Within r2SCAN, without spin-orbit coupling, over all directions, fluorite-type barium bromide in Fm-3m is found to have a conduction-band effective mass of 0.65 m0.

GaGe2P in I-42d (carriers: electrons) was studied in HSE06 with spin-orbit coupling where it matters, over all directions, where its conduction-band effective mass equals 0.21 m0.

Ag2ZnSiO4 in Pc (carriers: electrons) was studied in HSE06 with spin-orbit coupling where it matters, where its conduction-band effective mass equals 0.38 m0.

CuGa3P2S2 in Pm (carriers: electrons) was studied in HSE06 with spin-orbit coupling where it matters, over all directions, where its conduction-band effective mass equals 0.23 m0.

Within r2SCAN+rVV10, without spin-orbit coupling, over all directions, NaAgGaAlO4 in P2/m is found to have a conduction-band effective mass of 0.62 m0.

Within r2SCAN, without spin-orbit coupling, over all directions, garnet-type Ca3In2Si3O12 is found to have a conduction-band effective mass of 0.44 m0.

tetragonal zirconium oxysulfide in P4/nmm was studied in HSE06 with spin-orbit coupling where it matters, over all directions, where its conduction-band effective mass equals 0.40 m0.

ordered GeSe0.5S0.5 in P21/m (carriers: electrons) was studied in HSE06 with spin-orbit coupling where it matters, over all directions, where its conduction-band effective mass equals 0.37 m0.

YCuZn2Te4 in R3m was studied in HSE06 with spin-orbit coupling where it matters, over all directions, where its conduction-band effective mass equals 0.49 m0.

Within HSE06 with spin-orbit coupling where it matters, over all directions, KYTe2 in R-3m is found to have a conduction-band effective mass of 0.50 m0.

ZrSnSi2Se6 in P312 was studied in r2SCAN+rVV10, without spin-orbit coupling, over all directions, where its conduction-band effective mass equals 2.48 m0.

Within r2SCAN, without spin-orbit coupling, over all directions, Ca2Ga3Si3O12F in P21/m is found to have a conduction-band effective mass of 0.46 m0.

Hf(CN2)2 in Pn-3m was studied in r2SCAN, without spin-orbit coupling, over all directions, where its conduction-band effective mass equals 0.66 m0.

BeGaAsTe in Pmn21 was studied in HSE06 with spin-orbit coupling where it matters, over all directions, where its conduction-band effective mass equals 0.35 m0.

Within r2SCAN, without spin-orbit coupling, over all directions, BaAu2GeS4 in I222 is found to have a conduction-band effective mass of 0.35 m0.

ScGaAl2O6 in Pna21 was studied in r2SCAN, without spin-orbit coupling, over all directions, where its conduction-band effective mass equals 0.49 m0.